Calculated properties

compound & space group & theory & result \\
\hline
tetragonal MnFe3 & I4/mmm & r2SCAN & magnetization 1.82 T; spin polarization at the Fermi level -36 % \\
monoclinic NpPu2As2N2 & C2/m & r2SCAN & magnetization 0.93 T; spin polarization at the Fermi level 100 % \\
K6MnF12 & R-3 & r2SCAN+U & magnetization 0.17 T; spin polarization at the Fermi level -100 % \\
Rb2NaNpF6 & P-1 & r2SCAN & magnetization 0.25 T \\
monoclinic Li3Y2PuS6 & C2/m & r2SCAN & magnetization 0.23 T \\
Hf3FeIr2 & Cmmm & r2SCAN & magnetization 0.17 T; spin polarization at the Fermi level 22 % \\
monoclinic TlCuFeBr5 & C2/c & r2SCAN+U+rVV10 & magnetization 0.25 T \\
monoclinic Rb3Ba2PuO6 & C2/m & r2SCAN+U & magnetization 0.14 T \\
monoclinic Rb3CeAc2O6 & C2/m & r2SCAN+U & magnetization 0.047 T \\
tetragonal Ti4VH10 & I4/m & r2SCAN & magnetization 0.29 T; spin polarization at the Fermi level 25 % \\
rhombohedral Na3Ce3GeS8 & R-3m & r2SCAN+rVV10 & magnetization 0.032 T; spin polarization at the Fermi level 90 % \\
hexagonal Zr2IrGa3 & P6_3/mmc & r2SCAN & magnetization 0.17 T; spin polarization at the Fermi level 1 % \\